| compound | space group | case | method | remark | result |
|---|---|---|---|---|---|
| trigonal PdAg$_2$I$_6$ | P$\bar{3}$1m, trigonal | - | PET-MAD-S 1.6 (machine-learned potential) | - | V/N 31.9 Å3/atom |
| InCu$_5$Sb | P4/mmm | - | DFT-HSE06 | - | D(E) averaged from about 0.2 eV below to about 0.2 eV above E$_F$ 0.200 states/eV per atom |
| Hf$_2$GeSb$_3$ | P$\bar{4}$m2 | - | DFT-PBEsol | without LO-TO splitting | maximum zone-center phonon frequency (no LO-TO splitting) 203 1/cm |
| Au$_3$Rb$_2$CsP$_2$ | R$\bar{3}$m | - | SCAN | - | electron effective mass 0.37 m₀ |
| Zn$_2$Au$_2$Ba$_3$As$_4$ | P$\bar{3}$m1 | +3% uniaxial strain along [1-100] | DFT-PBEsol | - | strain energy 6.120 meV atom⁻¹; applied uniaxial stress (σ > 0 for tension) 2.640 GPa |
| Ti$_3$PbBaO$_8$ | Cm | - | rSCAN | doubtful: it includes the strain energy of another functional's geometry | energy of mixing ΔE$_{mix}$ (reference states: Pb$_2$Ti$_3$O$_8$ and Ba$_2$Ti$_3$O$_8$, both in space group C2/m) -12.16 meV atom⁻¹ |
| Zn$_2$Co$_3$Ta | P4/mmm | - | HSEsol | doubtful: the cell isn't fully relaxed; without LO-TO splitting | maximum zone-center phonon frequency (no LO-TO splitting) 285 1/cm |
| Ta$_4$SiC | P2/m | - | DFT-r2SCAN | - | calculated density 13.29 g cm⁻³; average nearest-neighbor distance ⟨d$_{NN}$⟩ 2.256 Å; average distance from C to its 6 nearest neighbors 2.229 Å; average distance from Si to its 6 nearest neighbors 2.454 Å |
| ZrSHCl | R3m | -1.2% uniaxial strain along [1-100] | PET-OMat-S+D3(BJ) (machine-learned potential) | without LO-TO splitting | maximum zone-center phonon frequency (no LO-TO splitting) 1389 1/cm |
| LiTlS | P3m1 | +3.38% shear strain between [0001] and [1-100] | MACE-MPA-0 (machine-learned potential) | - | strain energy 0.360 meV atom⁻¹; shear stress 0.148 GPa |
| K4SiGeP4 | I222 | +2% uniaxial strain along [001] | PET-MAD-S 1.6+D3(BJ) (machine-learned potential) | - | V/N 27.4 Å3/atom |
| Sc3RuGa2Al3 | P-62m | - | DFT-r2SCAN | - | V/N 17.6 Å3/atom |
| LaNiSn | P4/nmm | - | DFT (LDA) | doubtful: it includes the strain energy of another functional's geometry | formation enthalpy -0.32 eV/atom |
| Ag$_4$AuCu | C2/m | - | DFT-HSE06 | - | wavenumber of the lowest-lying optical phonon at the Brillouin zone centre (negative if imaginary) 56.47 1/cm |
| BeMgCd2Te4 | P-42m | +1.6% biaxial strain in the (001) plane, other dimensions held | DFT-HSE06 | - | theoretical minimum direct energy gap 2.223 eV |
| Hf2TiCoV4Ge4 | Amm2 | at 10 GPa | DFT-r2SCAN | - | theoretical electronic band gap 0.00 eV |